According to r2SCAN meta-GGA, Ca₂RhO₃ in Immm has a reflectance at a wavelength of 450 nm of 16 %, a reflectance at a wavelength of 550 nm of 15 %, a reflectance at a wavelength of 633 nm of 16 % and a reflectance at a wavelength of 650 nm of 21 %.

According to r2SCAN meta-GGA, MgAu₂In in Fm3̄m has a reflectance at a wavelength of 450 nm of 81 %, a reflectance at a wavelength of 550 nm of 85 %, a reflectance at a wavelength of 633 nm of 84 % and a reflectance at a wavelength of 650 nm of 83 %.

At the r2SCAN meta-GGA level, Pd6In2Sb in P-62m shows a reflectance at a wavelength of 450 nm of 51 %, a reflectance at a wavelength of 550 nm of 60 %, a reflectance at a wavelength of 633 nm of 58 % and a reflectance at a wavelength of 650 nm of 58 %.

At the r2SCAN meta-GGA level, La₂Ni₃AuSi₄ in P4̄m2 shows a reflectance at a wavelength of 450 nm of 44 %, a reflectance at a wavelength of 550 nm of 45 %, a reflectance at a wavelength of 633 nm of 46 % and a reflectance at a wavelength of 650 nm of 47 %.

At the r2SCAN meta-GGA level, CaTaIr in P4/nmm shows a reflectance at a wavelength of 450 nm of 33 %, a reflectance at a wavelength of 550 nm of 43 %, a reflectance at a wavelength of 633 nm of 41 % and a reflectance at a wavelength of 650 nm of 40 %.

At the r2SCAN meta-GGA level, ScMgAuSn in Pmmm shows a reflectance at a wavelength of 450 nm of 55 %, a reflectance at a wavelength of 550 nm of 55 %, a reflectance at a wavelength of 633 nm of 54 % and a reflectance at a wavelength of 650 nm of 54 %.

According to r2SCAN meta-GGA, ScTiNi₂H₆ in Amm2 has a reflectance at a wavelength of 450 nm of 45 %, a reflectance at a wavelength of 550 nm of 42 %, a reflectance at a wavelength of 633 nm of 40 % and a reflectance at a wavelength of 650 nm of 41 %.

At the r2SCAN meta-GGA level, LaNi₄Pd in Cmmm shows a reflectance at a wavelength of 450 nm of 56 %, a reflectance at a wavelength of 550 nm of 58 %, a reflectance at a wavelength of 633 nm of 60 % and a reflectance at a wavelength of 650 nm of 61 %.

At the r2SCAN meta-GGA level, Mg₃RhAg₂ in P3̄m1 shows a reflectance at a wavelength of 450 nm of 62 %, a reflectance at a wavelength of 550 nm of 59 %, a reflectance at a wavelength of 633 nm of 69 % and a reflectance at a wavelength of 650 nm of 71 %.

According to r2SCAN meta-GGA, La2ScAu4Al3 in P-4m2 has a reflectance at a wavelength of 450 nm of 52 %, a reflectance at a wavelength of 550 nm of 55 %, a reflectance at a wavelength of 633 nm of 56 % and a reflectance at a wavelength of 650 nm of 57 %.

According to r2SCAN meta-GGA, NdAuSn in P6₃/mmc has a reflectance at a wavelength of 450 nm of 37 %, a reflectance at a wavelength of 550 nm of 47 %, a reflectance at a wavelength of 633 nm of 53 % and a reflectance at a wavelength of 650 nm of 54 %.

According to r2SCAN meta-GGA, YSiB in P6̄m2 has a reflectance at a wavelength of 450 nm of 51 %, a reflectance at a wavelength of 550 nm of 55 %, a reflectance at a wavelength of 633 nm of 52 % and a reflectance at a wavelength of 650 nm of 53 %.

According to r2SCAN meta-GGA, YScIrAg in F4̄3m has a reflectance at a wavelength of 450 nm of 37 %, a reflectance at a wavelength of 550 nm of 45 %, a reflectance at a wavelength of 633 nm of 47 % and a reflectance at a wavelength of 650 nm of 47 %.

According to r2SCAN meta-GGA, Mg₃Cu₂ in P3̄m1 has a reflectance at a wavelength of 450 nm of 68 %, a reflectance at a wavelength of 550 nm of 70 %, a reflectance at a wavelength of 633 nm of 71 % and a reflectance at a wavelength of 650 nm of 72 %.

According to r2SCAN meta-GGA, Ti₄SiB in P4/mcc has a reflectance at a wavelength of 450 nm of 49 %, a reflectance at a wavelength of 550 nm of 50 %, a reflectance at a wavelength of 633 nm of 48 % and a reflectance at a wavelength of 650 nm of 48 %.

According to r2SCAN meta-GGA, MgCoGa₄ in Pmma has a reflectance at a wavelength of 450 nm of 60 %, a reflectance at a wavelength of 550 nm of 61 %, a reflectance at a wavelength of 633 nm of 60 % and a reflectance at a wavelength of 650 nm of 60 %.